formula  space group  case  functional  result
titanium tantalum nitride Ti₃TaN  Pm-3m  -  MS2  theoretical VBM–CBM gap 0.00 eV
calcium indium oxide CaIn₂O₄  Cmcm  -  MACE-MPA-0 (machine-learned potential)  V/N 13.1 Å³/atom
InGa2P2Sb  Imm2  -1.5% uniaxial strain along [010]  MS2  V/N 24.2 Å³/atom
intermetallic TiTaCr₄  F-43m  +2% biaxial strain in the (110) plane, other dimensions held  HSE06  theoretical VBM–CBM gap 0.00 eV